DFT results

formula, symmetry, case, experimental value, method, remark, result
TaNb3As4, C2, -, -, PET-OMAD-S (machine-learned potential), -, bulk elastic modulus 161 GPa
Cu3Sn4, C2/m, -, -, SG4, -, heat of formation -0.09 eV per atom
IrGaGe, F-43m, -, -, SevenNet-l3i5 (machine-learned potential), -, heat of formation -0.36 eV per atom
MgCd7Te8, P3m1, -, -, PBEsol, -, theoretical bandgap 0.87 eV
Sc4TiVNi6, C2/m, -, -, PBEsol, -, volume per atom 14.5 Å³/atom
ilmenite CdSnO3, R-3, (10-10) in-plane biaxial strain of -2.4%, "unstrained CdSnO3 (ilmenite, R-3): band gap 3.07 eV", RS-DDH, -, theoretical minimum direct band gap 3.470 eV
V6ZnAu, Pm-3, -, -, MACE-MPA-0 (machine-learned potential), -, G_Hill 28.88 GPa; E_VRH 80.89 GPa; single-crystal elastic constant C11 157.5 GPa; single-crystal elastic constant C12 124.2 GPa; single-crystal elastic constant C44 41.77 GPa; Poisson's ratio νH in the Hill approximation 0.400
CaCuMnGe2, I-4m2, -, -, PBEsol, -, magnetic moment 0.60 μB/atom
CePdBi, P63/mmc, -, -, PET-OMat-S (machine-learned potential), -, lowest optical phonon frequency at Γ (imaginary shown as negative) -41.96 cm⁻¹
CaTaNO2, P4mm, -, -, MS0, -, heat of formation -2.44 eV per atom
AgMnCdAlO4, I-4, -, -, LDA, -, heat of formation -1.68 eV per atom
KBC, P63/mmc, -, -, LDA, doubtful: it includes the strain energy of another functional's geometry, heat of formation 0.10 eV per atom
BaAuZnGa2, I-4m2, -, -, LDA, -, density of electronic states g(E) within roughly 0.2 eV on either side of the Fermi level 0.608 states/eV per atom
Na2BaSrSb2, P-4m2, fixed Na2BaSrAs2 cell, -, PBEsol, without LO-TO splitting, highest-frequency Γ mode without LO–TO splitting 189 cm⁻¹
WTi3N4, Cmm2, on the lattice of WMo3N4, -, r2SCAN, -, density of electronic states g(E) within roughly 0.2 eV on either side of the Fermi level 0.447 states/eV per atom
Sr3Bi2O8, R-3m, on the lattice of Sr3V2O8, -, vdW-DF2, -, theoretical minimum direct band gap 0.896 eV
Y2ScInN4, P4mm, -, -, PET-MAD-S 1.6 (machine-learned potential), -, single-crystal elastic constant C44 119.7 GPa; Poisson's ratio νH in the Hill approximation 0.213; isotropic aggregate VP 7.241 km s⁻¹; transverse sound velocity vt of the polycrystalline aggregate 4.373 km s⁻¹; Debye temperature from elastic wave velocities 605.5 K
Cr2AlGaS6, Cm, -, -, HSE06, -, magnetic moment 0.60 μB/atom
Sn2Ge4Se2Te3S, Cm, -, -, MACE-MPA-0 (machine-learned potential), -, G_Hill 13.40 GPa; E_VRH 35.09 GPa; highest zone-center phonon frequency of the computed cell 220.4 cm⁻¹; Poisson's ratio νH in the Hill approximation 0.309; isotropic aggregate VP 2.959 km s⁻¹; transverse sound velocity vt of the polycrystalline aggregate 1.556 km s⁻¹
1T-VTe2, P-3m1, -, -, rVV10, -, magnetic moment 0.40 μB/atom
In2GaP2As, I-4m2, "+3% biaxial strain in (001), no Poisson relaxation", -, r2SCAN50, -, theoretical bandgap 2.87 eV
MnScAlS2Se2, P1, -, -, r2SCAN, -, magnetic moment 0.71 μB/atom
Li2MgBr4, Cmmm, -, -, PBEsol, -, volume per atom 22.9 Å³/atom
RuPt2Li, P4/mmm, -, -, optPBE-vdW, -, volume per atom 14.6 Å³/atom